First-principles data

Calculations on diffusion of subsurface S toward the Ir(111) surface (1.7 S atoms/nm², from its most stable site 2.15 to 4.3 Å deep to that up to 2.15 Å deep) with BEEF-vdW on rescaled rev-vdW-DF2 geometries (remark: not checked against measurements; a host atom moved far off its site; the saddle leads to a state with a displaced host atom; not the effective barrier, as the route passes a lower minimum that would trap the atom) yield an energy of the saddle point relative to the starting site (without zero-point energy) of 0.06 eV. With r²SCAN+rVV10 on rescaled rev-vdW-DF2 geometries, we obtain for inward O diffusion at the C54 TiSi2(131) surface with Si/Ti termination (axes a < b < c, 1.4 O atoms/nm², from its most stable site up to 2.15 Å deep to that 2.15 to 4.3 Å deep) (remark: not checked against measurements; run without spin, though it may be magnetic; a lower route may have been missed; not the effective barrier, as the route passes a lower minimum that would trap the atom) an energy of the saddle point relative to the starting site (without zero-point energy) of 1.07 eV. Calculations on outward diffusion of N at the Al-terminated NiAl(100) surface (the most weakly bound atom of an adsorbed layer of 10.6 N atoms/nm² (7 per cell), with the others left on the surface, from its most stable site up to 2.15 Å deep to that on the surface) with RPBE on rescaled rev-vdW-DF2 geometries (remark: not checked against measurements; metastable, as a structure with another adatom moved lies lower; not the effective barrier, as the route passes a lower minimum that would trap the atom) yield an energy of the saddle point relative to the starting site (without zero-point energy) of 2.90 eV. Calculations on outward diffusion of Si at the Rh(111) surface (1.8 Si atoms/nm², from its most stable site 2.15 to 4.3 Å deep to that on the surface) with rev-vdW-DF2 (remark: not checked against measurements; metastable, as a structure with a displaced host atom lies lower; the saddle leads to a state with a displaced host atom; not the effective barrier, as the route passes a lower minimum that would trap the atom) yield an energy of the saddle point relative to the starting site (without zero-point energy) of 0.34 eV. With RPBE on rescaled rev-vdW-DF2 geometries, we obtain for migration of the O atom deeper into NbSi2 at its Si-terminated (10-12) surface (the most weakly bound atom of an adsorbed layer of 4.9 O atoms/nm² (5 per cell), with the others left on the surface, from its most stable site up to 2.15 Å deep to that 2.15 to 4.3 Å deep) (remark: not checked against measurements; not the effective barrier, as the route passes a lower minimum that would trap the atom) an energy of the saddle point relative to the starting site (without zero-point energy) of 2.26 eV. With RPBE on rescaled rev-vdW-DF2 geometries, we obtain for out-diffusion of F at the ε-TaN(10-11) surface terminated by N (the most weakly bound atom of an adsorbed layer of 4.8 F atoms/nm² (4 per cell), with the others left on the surface, from its most stable site up to 2.15 Å deep to that on the surface) (remark: not checked against measurements; metastable, as a structure with a displaced host atom lies lower; the saddle leads to a state with a displaced host atom; not the effective barrier, as the route passes a lower minimum that would trap the atom) an energy of the saddle point relative to the starting site (without zero-point energy) of 0.21 eV.